gallium(III) antimonide, substitutional fluorine impurity at the antimony site, uncharged defect, fluorine relaxed away from the ideal site, effectively an interstitial with an adjacent vacancy | r²SCAN | displacement of F from the lattice site 1.30 Å
gallium mononitride, substitutional fluorine impurity at the nitrogen site, uncharged defect, fluorine relaxed away from the ideal site, effectively an interstitial with an adjacent vacancy | r²SCAN | displacement of F from the lattice site 1.02 Å
magnesium monoxide, substitutional fluorine impurity at the oxygen site, q = +1 | r²SCAN | displacement of F from the lattice site 0.00 Å
zinc-blende GaP (space group F-43m), F on P's site, neutral, F relaxed off the site, like an interstitial beside a vacancy | r²SCAN | displacement of F from the lattice site 1.12 Å
tetragonal germanium(IV) oxide, substitutional fluorine impurity at the oxygen site, q = +1 | r²SCAN | displacement of F from the lattice site 0.01 Å
4H-carborundum (space group No. 186), substitutional fluorine impurity at the carbon site, polytype 4H, h site of the C sublattice, defect charge +3 | r²SCAN | displacement of F from the lattice site 0.21 Å
indium mononitride, substitutional fluorine impurity at the nitrogen site, q = +2 | r²SCAN | displacement of F from the lattice site 0.01 Å